First-principles data

formula, system, theory, remark, thermochemical threshold energy at 0 K [eV]
gas-phase ion-pair formation e⁻ + SiF3(NEt2) → SiF3⁻ + NEt2⁺ (rearranged) + e⁻, -, ωB97M-V//ωB97X-D3(BJ), not checked against measurements, 7.11
gas-phase dissociative ionization e⁻ + SiF3(NEtMe) → SiF2(NEtMe)⁺ + F + 2 e⁻, -, PBE0-D3(BJ)//ωB97X-D3(BJ), not checked against measurements, 13.82
gas-phase dissociative ionization e⁻ + MoO2Cl2(NMe3) → MoO2Cl2 + NMe3⁺ + 2 e⁻, -, B2GP-PLYP-D3(BJ)//ωB97X-D3(BJ), not checked against measurements, 8.71
dissociative electron attachment to gas-phase RhOI yielding I⁻ and RhO, -, r2SCAN-D4//ωB97X-D3(BJ), not checked against measurements, -0.48
"dissociative electron ionisation of an isolated SiF(OH) molecule into Si(OH)⁺, atomic fluorine and 2 outgoing electrons", -, PBE0-D3(BJ)//ωB97X-D3(BJ), not checked against measurements, 13.09
gas-phase electron-impact dissociative ionization e + LaI2(OH) → LaI2⁺ + OH + 2e, -, CCSD(T)//ωB97X-D3(BJ), not checked against measurements, 11.53
the gas-phase ion-pair formation e⁻ + Ru(EtCp)Et(CO)2 → RuEt(CO)2⁺ + EtCp⁻ + e⁻, -, ωB97M-V//ωB97X-D3(BJ), not checked against measurements, 9.07
gas-phase dissociative electron attachment e⁻ + SnMeI → SnMe + I⁻, -, CCSD(T)//ωB97X-D3(BJ), not checked against measurements, -0.19
gas-phase dissociative electron attachment e⁻ + ZrPhCl3 → ZrCl3⁻ + Ph, -, ωB97M-V//ωB97X-D3(BJ), not checked against measurements; a ground state's spin is unsure, 1.99
SeCl2⁻ + Cl dissociation channel of electron attachment to an isolated SeCl3 molecule, -, ωB97M-V//ωB97X-D3(BJ), not checked against measurements, -1.38
gas-phase ion-pair formation e⁻ + GeH2(SMe2) → GeH2⁻ + Me2S⁺ + e⁻, -, PBE0-D3(BJ)//ωB97X-D3(BJ), not checked against measurements, 8.38
the gas-phase dissociative ionization e⁻ + (CF3CO)2O → CF3C(O)OCO⁺ (as loosely held pieces) + CF3 + 2 e⁻, parent molecule: trifluoroacetic anhydride, r2SCAN-D4//ωB97X-D3(BJ), -, 11.01